Simulation summary

compound; symmetry; method; heat of formation [eV/atom]; experiment
B3 beryllium sulphide; -; DFT-PBE; -1.07; formation enthalpy = -234 kJ/mol (298 K)
monoclinic LaSbS2Br2; P2_1/c, #14; vdW-DF3-opt2; -1.38; -
Cs2Hg3S4; Ibam; DFT-HSE06; -0.68; -
rock-salt sodium hydride; -; PET-MAD (a learned potential that was trained on r²SCAN), at its own relaxed structure and not DFT's; -0.28; formation enthalpy = -56 kJ/mol (298 K, calorimetry)